Simulation summary

- SiH3N(CH3)2 adsorbed on Si-terminated Mo3Si(110) precovered with 16.3 O per nm², 1.35 nm² cell: rev-vdW-DF2 (remark: the surface itself rearranges; the layer rearranges into a lower form than its reference; it may split as it lands; the search may have missed a lower arrangement of the layer; may include a further rebuilding of the surface) shortest N–Si bond length between adsorbate and surface 1.87 Å, longest C–N bond in the adsorbed species 1.52 Å, N–Si bond length in the adsorbate 1.86 Å, longest Si–H bond in the adsorbed species 1.49 Å
- pyridine adsorbed on Si(111), with one F on each top Si atom, coverage 0.87 per nm², intact: r2SCAN+rVV10 (remark: an idealized termination) shortest bond from adsorbate N to surface Si 1.95 Å, largest-magnitude change in C-C bond length on adsorption (signed) -0.010 Å, largest Δr(C–N) upon adsorption 0.010 Å